Computed values

Formula & Symmetry & System & Functional & Result \\
\hline
Ge$_{11}$Sn$_5$ & #156 & - & SOGGA & DOS within ~0.4 eV of E$_F$ 0.178 states/eV per atom \\
BGaPSb & #24 & - & MACE-MPA-0 (machine-learned potential) & ΔE$_f$ 0.03 eV per atom \\
Ruddlesden-Popper Ba$_2$O$_4$Zr & #139 & [110]–[001] shear strain: +4.5% & WC & calculated energy gap 2.97 eV \\
AuIn & #194 & - & PBEsol & basal-plane resistivity scaling figure of merit (ρ$_{0λ}$) 9.462 10⁻¹⁶ Ω m²; product of resistivity and electron mean free path along the c direction 9.300 10⁻¹⁶ Ω m² \\